1. monoclinic ZrCu₂Al₄ (space group P2₁/m): r²SCAN permittivity at 633 nm (ε1) 9.6, permittivity at 633 nm (ε2) 26
2. tetragonal Y₅Cu₃ (space group P4/mmm): r²SCAN permittivity at 633 nm (ε1) -6.2, permittivity at 633 nm (ε2) 12
3. orthorhombic YRh₂B (space group Cmcm): r²SCAN permittivity at 633 nm (ε1) 1.2, permittivity at 633 nm (ε2) 22
4. TiPd6Ag (space group P4/mmm): r²SCAN permittivity at 633 nm (ε1) -7.4, permittivity at 633 nm (ε2) 40